Crystal, Symmetry, Theory, Result
Au₈Ir, #139, DFT (r2SCAN), 5d orbital population per Ir atom (occupied states) 8.3; DOS-weighted average of E − EF over occupied Ir 5d states -1.66 eV; 5d orbital population per Au atom (occupied states) 9.7; DOS-weighted average of E − EF over occupied Au 5d states -4.20 eV
Ga₃CrY₃Ge₂, #189, DFT (r2SCAN), 4d orbital population per Y atom (occupied states) 2.1; DOS-weighted average of E − EF over occupied Y 4d states -2.64 eV; 3d orbital population per Cr atom (occupied states) 5.0; DOS-weighted average of E − EF over occupied Cr 3d states -2.10 eV; 4s orbital population per Ga atom (occupied states) 1.1; DOS-weighted average of E − EF over occupied Ga 4s states -6.68 eV
HfTi2Ni4As4, Pm, DFT (r2SCAN), 5d orbital population per Hf atom (occupied states) 3.2; DOS-weighted average of E − EF over occupied Hf 5d states -3.45 eV; 3d orbital population per Ti atom (occupied states) 3.0; DOS-weighted average of E − EF over occupied Ti 3d states -2.39 eV; 3d orbital population per Ni atom (occupied states) 8.9; DOS-weighted average of E − EF over occupied Ni 3d states -2.41 eV
Ta₆CaC₃S₆, #12, DFT (r2SCAN), 5d orbital population per Ta atom (occupied states) 3.8; 2p orbital population per C atom (occupied states) 3.4; DOS-weighted average of E − EF over occupied C 2p states -5.17 eV; 3p orbital population per S atom (occupied states) 4.7; DOS-weighted average of E − EF over occupied S 3p states -4.23 eV
Li4PbTiO6, C2, DFT (r2SCAN), "2p orbital population per O atom (occupied states) 5.1; oxygen 2p band centre (filled states only, valence band top at zero) -1.74 eV"
Cs2UO4, I4/mmm, DFT (r2SCAN), "2p orbital population per O atom (occupied states) 4.7; oxygen 2p band centre (filled states only, valence band top at zero) -2.12 eV"
Ca2YRh, Amm2, r2SCAN+rVV10, 4d orbital population per Y atom (occupied states) 2.1; DOS-weighted average of E − EF over occupied Y 4d states -1.75 eV; 4d orbital population per Rh atom (occupied states) 8.7; DOS-weighted average of E − EF over occupied Rh 4d states -2.18 eV
RuLa₃Ba, #47, DFT (r2SCAN), 5p orbital population per Ba atom (occupied states) 5.9; DOS-weighted average of E − EF over occupied Ba 5p states -14.62 eV; 5d orbital population per La atom (occupied states) 2.2; DOS-weighted average of E − EF over occupied La 5d states -1.49 eV; 4f orbital population per La atom (occupied states) 0.2; DOS-weighted average of E − EF over occupied La 4f states -1.77 eV
InSc₃O, #63, DFT (r2SCAN), 3d orbital population per Sc atom (occupied states) 1.7; DOS-weighted average of E − EF over occupied Sc 3d states -1.70 eV; 5s orbital population per In atom (occupied states) 1.3; DOS-weighted average of E − EF over occupied In 5s states -5.68 eV; 5p orbital population per In atom (occupied states) 2.8; DOS-weighted average of E − EF over occupied In 5p states -1.63 eV
BaSc2Pt2, I4/mmm, DFT (r2SCAN), 5p orbital population per Ba atom (occupied states) 6.0; DOS-weighted average of E − EF over occupied Ba 5p states -13.84 eV; 3d orbital population per Sc atom (occupied states) 1.8; DOS-weighted average of E − EF over occupied Sc 3d states -2.43 eV; 5d orbital population per Pt atom (occupied states) 9.1; DOS-weighted average of E − EF over occupied Pt 5d states -3.80 eV
Y3ZnGa3Sn2, P-62m, DFT (r2SCAN), 4d orbital population per Y atom (occupied states) 2.2; DOS-weighted average of E − EF over occupied Y 4d states -2.47 eV; 3d orbital population per Zn atom (occupied states) 9.9; DOS-weighted average of E − EF over occupied Zn 3d states -8.06 eV; 4s orbital population per Ga atom (occupied states) 1.2; DOS-weighted average of E − EF over occupied Ga 4s states -6.47 eV
Zr2Cu2In, P4/mbm, DFT (r2SCAN), 4d orbital population per Zr atom (occupied states) 3.2; DOS-weighted average of E − EF over occupied Zr 4d states -2.07 eV; 3d orbital population per Cu atom (occupied states) 9.6; DOS-weighted average of E − EF over occupied Cu 3d states -3.69 eV; 5s orbital population per In atom (occupied states) 1.2; DOS-weighted average of E − EF over occupied In 5s states -6.26 eV
CuPt₄La₂Sb₃, #115, DFT (r2SCAN), 3d orbital population per Cu atom (occupied states) 9.8; DOS-weighted average of E − EF over occupied Cu 3d states -2.48 eV; 5s orbital population per Sb atom (occupied states) 1.5; DOS-weighted average of E − EF over occupied Sb 5s states -10.47 eV; 5p orbital population per Sb atom (occupied states) 3.4; DOS-weighted average of E − EF over occupied Sb 5p states -4.16 eV
Pd3V4Te16, C2/m, r2SCAN+rVV10, 4d orbital population per Pd atom (occupied states) 9.2; DOS-weighted average of E − EF over occupied Pd 4d states -3.79 eV; 3d orbital population per V atom (occupied states) 3.9; DOS-weighted average of E − EF over occupied V 3d states -1.60 eV; 5s orbital population per Te atom (occupied states) 1.9; DOS-weighted average of E − EF over occupied Te 5s states -11.33 eV
Bi₃Au₈La, #160, DFT (r2SCAN), 5d orbital population per La atom (occupied states) 2.1; DOS-weighted average of E − EF over occupied La 5d states -3.53 eV; 4f orbital population per La atom (occupied states) 0.2; DOS-weighted average of E − EF over occupied La 4f states -2.60 eV; 5d orbital population per Au atom (occupied states) 9.7; DOS-weighted average of E − EF over occupied Au 5d states -4.57 eV
MgNi₃P₄O₁₄, #14, r2SCAN+U, "3d orbital population per Ni atom (occupied states) 8.2; nickel 3d band centre (filled states only, valence band top at zero) -2.34 eV; 3p orbital population per P atom (occupied states) 1.1; phosphorus 3p band centre (filled states only, valence band top at zero) -5.66 eV; 2p orbital population per O atom (occupied states) 5.1; oxygen 2p band centre (filled states only, valence band top at zero) -3.28 eV"